Q: What does r2SCAN+SOC give for Mn1 Te2 Tl2 (space group #72)?
A: The m_orb(Mn) for M ∥ [1 0.03 0] is 0.039 μB and the m_orb(Mn) for M ∥ [−0.10 1 0] is 0.034 μB.